Computed values

Task: estimate the r2SCAN result for the point defect As_Se in tetragonal ordered CaSe₀.₅Te₀.₅ (P4/mmm, no. 123) (25% As doping).
Answer: lattice constant a 4.374 Å, cell length c 6.186 Å, mean distance between the dopant and its 6 nearest neighbours 3.112 Å and ΔV/V (per-atom volumes) 0.529 %

Task: estimate the PBEsol result for the point defect As_Pd⁰ (site 3 of 3) in tetragonal La₂Pd₄As₃Te (P4̄m2, no. 115) (30-site supercell, all Δμ = 0 relative to the elemental phases).
Answer: formation enthalpy 1.63 eV